Calculated properties

According to r²SCAN ΔSCF on r²SCAN+rVV10 geometries, a C atom (in C3H7Cl2Si; bonded to 3 H and C) of reacted Si(nPr)Cl3 (split into C3H7Cl2Si (on O) and Cl (on Si)) on dried amorphous SiO2, with strained, exposed Si and 1.4 free OH per nm² (coverage 0.69 per nm²) (remark: not checked against measurements; one small patch, and a learned potential made the glass; the surface is metastable, as it has a lower form; other products may be lower) has a core-level C 1s binding-energy shift (relative to C bonded to 3 H and C in gaseous Si(nPr)Cl3) of -0.34 eV, an initial-state part of the C 1s shift (relative to C bonded to 3 H and C in gaseous Si(nPr)Cl3) of 0.12 eV and a final-state (screening) part of the C 1s shift (relative to C bonded to 3 H and C in gaseous Si(nPr)Cl3) of -0.46 eV.

At the r²SCAN ΔSCF on r²SCAN+rVV10 geometries level, a C atom (bonded to 3 H and C; 4.5 Å above the adsorbate-free surface's top heavy atom) of intact adsorbed acetylacetone (enol) on Ru(0001), with a quarter layer of O in hcp hollows (2×2) (coverage 0.99 per nm²) (remark: not checked against measurements; the hole is probably overscreened in this small cell; a charge-transfer final state, so the main line may lie higher) shows a core-level C 1s binding-energy shift (relative to C bonded to 3 H and C in gaseous Hacac, 1.49 Å from its heavy neighbour, after adding the adsorbate-free surface's work function) of -0.06 eV and a final-state (screening) part of the C 1s shift (relative to C bonded to 3 H and C in gaseous Hacac, 1.49 Å from its heavy neighbour, after adding the adsorbate-free surface's work function) of -1.43 eV.

At the r²SCAN ΔSCF on r²SCAN+rVV10 geometries level, a C atom (in C4H12NSi; bonded to 2 H, N and C; one of 2 alike) of the adsorbed product of the step O-H* + SiH2(NEt2)2 → O-SiH2(NEt2)* + HNEt2 on hydroxylated alpha-phase Al2O3 (0001) with 15.3 × 10¹⁴ bridging OH groups per cm² (adsorbate coverage of 0.73 per nm²) (remark: not checked against measurements; the product may have lower forms) shows a core-level C 1s binding-energy shift (relative to C bonded to 2 H, N and C in gaseous SiH2(NEt2)2) of -1.05 eV, an initial-state part of the C 1s shift (relative to C bonded to 2 H, N and C in gaseous SiH2(NEt2)2) of -0.28 eV and a final-state (screening) part of the C 1s shift (relative to C bonded to 2 H, N and C in gaseous SiH2(NEt2)2) of -0.77 eV.

At the PBEsol ΔSCF on r²SCAN+rVV10 geometries level, a C atom (in C10H24MoN3; bonded to 3 H and N; one of 2 alike) of reacted Mo(NtBu)2(NMe2)2 (split into C10H24MoN3 (on Mo) and C2H6N (on Mo)) on bare (110)-oriented molybdenum surface (adsorbate coverage of 0.65 per nm²) (remark: not checked against measurements; other products may be lower) shows a core-level C 1s binding-energy shift (relative to C bonded to 3 H and N in gaseous Mo(NtBu)2(NMe2)2, after adding the adsorbate-free surface's work function) of -0.61 eV.